DFT results

V8Co (No. 139), (110) facet by RPBE → energy of oxygen adsorption with the revised Perdew–Burke–Ernzerhof (RPBE) functional -2.40 eV, E_ads of CO (RPBE) -2.23 eV, RPBE-calculated ΔE_ads(O) − ΔE_ads(CO) -0.18 eV
Ta3Al2C (No. 213), (221) facet, slab: large by RPBE → energy of oxygen adsorption with the revised Perdew–Burke–Ernzerhof (RPBE) functional -2.36 eV
RhGe (Pnma), (011) surface by RPBE → energy of oxygen adsorption with the revised Perdew–Burke–Ernzerhof (RPBE) functional 1.35 eV, energy of nitrogen adsorption with the revised Perdew–Burke–Ernzerhof (RPBE) functional 1.50 eV, difference in energy of adsorption (N minus O) at the GGA-RPBE level 0.154 eV
Rh5Si3 (No. 55), (041) facet by RPBE → energy of oxygen adsorption with the revised Perdew–Burke–Ernzerhof (RPBE) functional 0.12 eV, E_ads of CO (RPBE) -1.79 eV, RPBE-calculated ΔE_ads(O) − ΔE_ads(CO) 1.91 eV
Lu3Cu4Sn4 (No. 71), (011) facet by RPBE → energy of oxygen adsorption with the revised Perdew–Burke–Ernzerhof (RPBE) functional -0.916 eV, E_ads of OOH (RPBE) 2.33 eV, RPBE-calculated ΔE_ads(O) − ΔE_ads(OOH) -3.25 eV
Pt3Ge2 (No. 63), (100) facet, slab: large by RPBE → energy of oxygen adsorption with the revised Perdew–Burke–Ernzerhof (RPBE) functional 0.40 eV, E_ads of CO (RPBE) -1.12 eV, RPBE-calculated ΔE_ads(O) − ΔE_ads(CO) 1.52 eV
Sr2CuIn3 (No. 8), (20-1) facet by RPBE (remark: relaxed again to a volume 9% larger than its try's) → energy of oxygen adsorption with the revised Perdew–Burke–Ernzerhof (RPBE) functional -0.71 eV
chalcopyrite MgSnAs2 (No. 122), (110) facet by RPBE → energy of oxygen adsorption with the revised Perdew–Burke–Ernzerhof (RPBE) functional 0.17 eV, E_ads of CO (RPBE) -0.26 eV, RPBE-calculated ΔE_ads(O) − ΔE_ads(CO) 0.43 eV
NbW4 (No. 12) by RPBE → energy of oxygen adsorption with the revised Perdew–Burke–Ernzerhof (RPBE) functional -1.80 eV
LaCeN2 (R-3m), (10-14) surface by RPBE → energy of oxygen adsorption with the revised Perdew–Burke–Ernzerhof (RPBE) functional -0.877 eV
rock-salt hafnium carbide, (100) facet by RPBE → energy of oxygen adsorption with the revised Perdew–Burke–Ernzerhof (RPBE) functional 0.126 eV
Nb2GeC MAX phase (P63/mmc), (10-10) surface by RPBE → energy of oxygen adsorption with the revised Perdew–Burke–Ernzerhof (RPBE) functional -0.812 eV